First-principles data

HSE06//r2SCAN+rVV10 run on 3.3 O atoms nm⁻² on initially bare Si0.5Ge0.5(100) with p(2×2) buckled dimers, removal of one surface atom as SiO(g), 1.23 nm^2 surface supercell (remark: not checked against measurements; a rebuilt layer, which a real surface needn't reach; an upper bound; one random arrangement of the alloy) finished: ΔE_rem (minimum over sites found, any ligands supplied by the surface) = 3.51 eV
r2SCAN+rVV10 run on diamond(100)-(2×1), with one H on each dimer atom, after replacing 7.9 H per nm² by F, removal of one surface atom as CF4(g), 1.01 nm^2 surface supercell (remark: not checked against measurements; an upper bound) finished: ΔE_rem (minimum over sites found, any ligands supplied by the surface) = 8.36 eV
HSE06//r2SCAN+rVV10 run on rearranged form of fluorinated α-Al2O3(1-102), with terminal F and bridging F, after adsorbing 1.6 HF per nm², removal of one surface atom as H2O(g), 1.22 nm^2 surface supercell (remark: not checked against measurements; a rebuilt layer, which a real surface needn't reach; an upper bound) finished: ΔE_rem (minimum over sites found, any ligands supplied by the surface) = 3.15 eV
rev-vdW-DF2//r2SCAN+rVV10 run on otherwise bare amorphous InGaZnO4 slab carrying 6.0 adsorbed HCl per nm², removal of one surface atom as InCl3(g), 1.16 nm^2 surface supercell (remark: not checked against measurements; a rebuilt layer, which a real surface needn't reach; an upper bound; one patch of a glass that a learned potential made) finished: ΔE_rem (minimum over sites found, any ligands supplied by the surface) = 3.95 eV
RPBE//r2SCAN+rVV10 run on fluorinated anatase TiO2(001), with 4.7 terminal F per nm², after adsorbing 4.7 HF per nm², removal of one surface atom as H2O(g), 1.28 nm² cell (remark: not checked against measurements; a rebuilt layer, which a real surface needn't reach; an upper bound) finished: ΔE_rem (minimum over sites found, any ligands supplied by the surface) = 0.63 eV
RPBE//r2SCAN+rVV10 run on Ge(100)-(2×1), with one Cl on each dimer atom, after replacing 4.7 Cl per nm² by F, removal of one surface atom as GeF4(g), 1.28 nm² cell (remark: not checked against measurements; an upper bound) finished: ΔE_rem (minimum over sites found, any ligands supplied by the surface) = 2.12 eV
RPBE//r2SCAN+rVV10 run on SrO-terminated tetragonal SrTiO3(001), hydroxylated and reconstructed, with bridging OH (two Sr each) and lattice OH, and Cl in place of 5.0 OH per nm², removal of one surface atom as SrCl2(g), 1.21 nm^2 surface supercell (remark: not checked against measurements; a rebuilt layer, which a real surface needn't reach; an upper bound) finished: ΔE_rem (minimum over sites found, any ligands supplied by the surface) = 2.57 eV
RPBE//r2SCAN+rVV10 run on a-Si2N2O surface with 1.7 NH2, 3.4 OH and 3.4 NH per nm², after 5.1 HF per nm² have adsorbed, removal of one surface atom as SiF4(g), 1.18 nm^2 surface supercell (remark: not checked against measurements; a rebuilt layer, which a real surface needn't reach; an upper bound; one patch of a glass that a learned potential made; the starting surface has a lower form) finished: ΔE_rem (minimum over sites found, any ligands supplied by the surface) = 3.37 eV
r2SCAN+rVV10 run on GaAs(110) surface carrying 8.9 adsorbed chlorine atoms per nm², with no adsorbates beforehand, removal of one surface atom as GaCl3(g), 1.35 nm^2 surface supercell (remark: not checked against measurements; a rebuilt layer, which a real surface needn't reach; an upper bound) finished: ΔE_rem (minimum over sites found, any ligands supplied by the surface) = 0.75 eV
HSE06//r2SCAN+rVV10 run on InP(110) surface carrying 2.0 adsorbed oxygen atoms per nm², with no adsorbates beforehand, removal of one surface atom as PO(g), 1.47 nm^2 surface supercell (remark: not checked against measurements; a rebuilt layer, which a real surface needn't reach; an upper bound) finished: ΔE_rem (minimum over sites found, any ligands supplied by the surface) = 5.05 eV
RPBE//r2SCAN+rVV10 run on fluorinated MgO(111) (13.1 bridging F nm⁻²) with 6.6 HF nm⁻² adsorbed, removal of one surface atom as H2O(g), 0.92 nm^2 surface supercell (remark: not checked against measurements; a rebuilt layer, which a real surface needn't reach; an upper bound) finished: ΔE_rem (minimum over sites found, any ligands supplied by the surface) = 0.68 eV
rev-vdW-DF2//r2SCAN+rVV10 run on niobium (110) surface, bare before adsorption, with 6.5 × 10¹⁴ H atoms/cm² adsorbed, removal of one surface atom as Nb(g), 0.92 nm^2 surface supercell (remark: not checked against measurements; an upper bound) finished: ΔE_rem (minimum over sites found, any ligands supplied by the surface) = 8.74 eV
r2SCAN+rVV10 run on clean VN(100) surface, removal of one surface atom as V(g), 0.67 nm^2 surface supercell (remark: not checked against measurements; an upper bound; its electronic state is in doubt) finished: ΔE_rem (minimum over sites found, any ligands supplied by the surface) = 7.63 eV
RPBE//r2SCAN+rVV10 run on ZrN(100) surface carrying 9.5 adsorbed fluorine atoms per nm², with no adsorbates beforehand, removal of one surface atom as NF3(g), 0.84 nm^2 surface supercell (remark: not checked against measurements; a rebuilt layer, which a real surface needn't reach; an upper bound; its electronic state is in doubt) finished: ΔE_rem (minimum over sites found, any ligands supplied by the surface) = 14.40 eV
r2SCAN+rVV10 run on GaN(0001), with OH on three in four of the top Ga atoms and H2O on the rest, after adsorbing 5.7 HCl per nm², removal of one surface atom as GaCl3(g), 1.05 nm² cell (remark: not checked against measurements; a rebuilt layer, which a real surface needn't reach; an upper bound; the polar slab has an unscreened field; the starting surface has a lower form) finished: ΔE_rem (minimum over sites found, any ligands supplied by the surface) = 3.94 eV
rev-vdW-DF2//r2SCAN+rVV10 run on initially bare Si(100), with buckled dimers (p(2×2)), after adsorbing 3.4 N per nm², removal of one surface atom as Si(g), 1.18 nm² cell (remark: not checked against measurements; a rebuilt layer, which a real surface needn't reach; an upper bound) finished: ΔE_rem (minimum over sites found, any ligands supplied by the surface) = 5.43 eV